First-principles data

compound	symmetry	case	method	remark	result
CrFe2Pt	I-4m2, tetragonal	-	r2SCAN with spin–orbit coupling	-	anisotropy constant K -1.19 MJ/m³; E_MCA -0.13 meV per magnetic atom
chalcopyrite ZnSnSb2	-	antimony interstitial	HSE06 hybrid DFT	-	(+1/0) charge transition level above the VBM 0.08 eV; donor ionization energy (+1/0) 0.50 eV; acceptor ionization energy (0/-1) 0.56 eV; (0/-1) charge transition level below the CBM 0.02 eV
C42H24N4	P-1, triclinic	-	r2SCAN+rVV10 shifted to the HSE06 gap	-	optical absorption coefficient for vertical transitions at a wavelength of 589 nm 26 per μm
La8YMg2	C2/m, monoclinic	-	r2SCAN meta-GGA	-	Y-site Vzz 3.38 ×10²¹ V/m²; ηQ(Y) 0.19; Mg-site Vzz 0.18 ×10²¹ V/m²; ηQ(Mg) 0.04; abs(CQ) for Mg 0.866 MHz; position of the highest-frequency peak in the magnesium NQR spectrum 0.260 MHz
Mn5Ir	C2/m, monoclinic	Ir-193 Moessbauer spectrometry	r2SCAN meta-GGA	-	quadrupole splitting ΔEQ of Ir -0.15 mm/s; Ir-site Vzz -0.92 ×10²¹ V/m²; ηQ(Ir) 0.61
Ca7Au3	P63mc	-	r2SCAN meta-GGA	-	Au-site Vzz 12.6 ×10²¹ V/m²; ηQ(Au) 0.55; abs(CQ) for Au 167 MHz; position of the highest-frequency peak in the gold NQR spectrum 87.8 MHz
YPd4Au2	I4/mmm, tetragonal	-	r2SCAN meta-GGA	-	ηQ(Pd) 0.18
La4Ga	P-42_1c, tetragonal	-	r2SCAN meta-GGA	-	abs(CQ) for Ga 21.1 MHz; position of the highest-frequency peak in the gallium NQR spectrum 10.6 MHz
LiNb3O8	P21/c	electrons	r2SCAN with spin–orbit coupling	The electrons are so heavy that they may hop rather than move in bands, which the calculation assumes	highest power factor normalised by the relaxation time at 600 K 9.3 ×10¹⁰ W/(m K² s); highest power factor normalised by the relaxation time at 900 K 9.7 ×10¹⁰ W/(m K² s)
GeO	Pca2_1, orthorhombic	magnesium atom occupying a germanium lattice site	r2SCAN+rVV10 with HSE06 band edges	further charges may be stable	(0/-2) charge transition level above the VBM 1.90 eV; (0/-2) charge transition level below the CBM 0.81 eV
Ca5SbP2	I4/mcm, tetragonal	-	r2SCAN+rVV10	-	electron density-of-states effective mass 0.69 m_e; effective conduction band density of states (300 K) 1.4e+19 cm⁻³; mh* 1.3 m_e; DOS effective mass m*_DOS (holes) 1.7 m_e; effective density of states at the valence band edge at 300 K 5.6e+19 cm⁻³
NaAuI6	P-1, triclinic	Au-197 Moessbauer spectrometry	r2SCAN+rVV10	-	quadrupole splitting ΔEQ of Au 1.09 mm/s; Au-site Vzz 10.1 ×10²¹ V/m²; ηQ(Au) 0.36